NbFe2Pd6 in C2/m
functional: DFT-r2SCAN
resistivity times mean free path along worst axis: 18.2 ×10⁻¹⁶ Ω m²
spin polarisation of current: -2 %

ivsite (Na3(HSO4)(SO4))
functional: DFT-r2SCAN
bulk modulus: 39 GPa

Ti2RhPd2 in Cmcm
functional: DFT-r2SCAN
remark: elastically unstable
elastic constant (C11): 268 GPa
elastic constant (C12): 155 GPa
elastic constant (C13): 141 GPa
elastic constant (C22): 290 GPa
elastic constant (C23): 127 GPa
elastic constant (C33): 306 GPa

Ba3O(CO4) in I4/mcm, no. 140
functional: r2SCAN + SOC
valence spin splitting: 0.00 meV
valence spin splitting coefficient α: 0.00 eV Å
conduction spin splitting: 0.00 meV
conduction spin splitting coefficient α: 0.00 eV Å

Ta2Nb4C3As3 in C2/c, no. 15
functional: DFT-r2SCAN
nearest neighbours (Ta–C): 2.20 Å
nearest neighbours (Nb–C): 2.24 Å
nearest neighbours (Nb–As): 2.66 Å

silver bismuth nickel fluoride (AgBiNiF6) in P-31c, no. 163
functional: r2SCAN+U
bulk over shear modulus: 3.98
longitudinal sound speed: 3.25 km/s
transverse sound speed: 1.41 km/s
mean sound speed: 1.59 km/s
Debye temperature: 192 K
minimum lattice thermal conductivity: 0.55 W/(m K)

Sc6Ni5Ir intermetallic in Cmmm, no. 65
functional: DFT-r2SCAN
states at Fermi level with spin-orbit coupling: 0.64 per eV per atom
cohesive energy with spin-orbit coupling: 5.02 eV/atom

Ti2Co3Al intermetallic in Cmmm, no. 65
functional: DFT-r2SCAN
nearest neighbours (Ti–Co): 2.51 Å
nearest neighbours (Co–Al): 2.55 Å

ZnTe6O13 in R-3
functional: DFT-r2SCAN
field gradient Vzz (Zn): 0.78 ×10²¹ V/m²
field gradient's asymmetry (Zn): 0.00
quadrupole coupling size (Zn): 2.31 MHz
highest NQR line (Zn): 0.693 MHz

LaNi5Sn intermetallic in P63/mmc, no. 194
functional: DFT-r2SCAN
nearest neighbours (Ni–Ni): 2.46 Å
nearest neighbours (Ni–Sn): 2.61 Å
nearest neighbours (La–Ni): 2.84 Å

BaNi3Sb2 in C2/m, 121Sb Mössbauer spectrum
functional: DFT-r2SCAN
mean isomer shift against InSb: 1.52 mm/s

francium silver fluoride (Fr2AgF4) in Cmce, no. 64
functional: DFT-r2SCAN
net magnetic moment: 0.14 μB/atom

SrZn3In intermetallic in I4mm, no. 107
functional: DFT-r2SCAN
wavelength (dip in reflectance): 420 nm
reflectance (dip in reflectance): 46 %

Ca3Cu3Zn in C2/m
functional: DFT-r2SCAN
elastic constant (C11): 63.5 GPa
elastic constant (C12): 40.2 GPa
elastic constant (C13): 32.7 GPa
elastic constant (C22): 68.9 GPa
elastic constant (C23): 34.3 GPa
elastic constant (C33): 71.8 GPa

Ni7UO2(BO4)2(BO3)2 in Pnnm
functional: r2SCAN+U
mean electron effective mass: 38.00 m_e

rubidium manganese scandium selenide (Rb3MnSc2Se6) in C2/m, no. 12
functional: r2SCAN+rVV10
field gradient Vzz (Mn): -1.56 ×10²¹ V/m²
field gradient's asymmetry (Mn): 0.11
quadrupole coupling size (Mn): 12.5 MHz
highest NQR line (Mn): 3.73 MHz
field gradient Vzz (Sc): 1.93 ×10²¹ V/m²
field gradient's asymmetry (Sc): 0.29

CrCoPt2 in I4/mmm
functional: DFT-r2SCAN
states at Fermi level with spin-orbit coupling: 0.88 per eV per atom
cohesive energy with spin-orbit coupling: 4.86 eV/atom

Mg4NiPtIn2 in P-6m2
functional: DFT-r2SCAN
colour CIELAB (L*): 81
colour CIELAB (a*): -1
colour CIELAB (b*): 3
colour CIELAB (C*): 3

titanium niobium phosphide (TiNbP2) in P-3m1, no. 164
functional: DFT-r2SCAN
mean interband ε2 from 800 to 2500 nm: 33

CrBrCl2 in C2/m, no. 12
functional: r2SCAN+U+rVV10
field gradient Vzz (Cr): -0.33 ×10²¹ V/m²
field gradient's asymmetry (Cr): 0.66
quadrupole coupling size (Cr): 1.18 MHz
highest NQR line (Cr): 0.632 MHz
field gradient Vzz (Br): -29.6 ×10²¹ V/m²
field gradient's asymmetry (Br): 0.24

rubidium potassium indium bromide (RbK2InBr4) in P2/m, no. 10
functional: r2SCAN+rVV10
volume: 36.3 Å³/atom

IrAgZn4 in C2/m, 193Ir Mössbauer spectrum
functional: DFT-r2SCAN
isomer shift against Ir metal (Ir): -0.79 mm/s

scandium iron germanide (Sc2Fe3Ge) in P63/mmc, no. 194
functional: DFT-r2SCAN
elastic constant (C11): 246 GPa
elastic constant (C12): 71.0 GPa
elastic constant (C13): 50.3 GPa
elastic constant (C33): 251 GPa
elastic constant (C44): 72.4 GPa

rubidium iridium oxide (Rb3IrO6) in P4/mnc, no. 128
functional: DFT-r2SCAN
computed band gap: 0.86 eV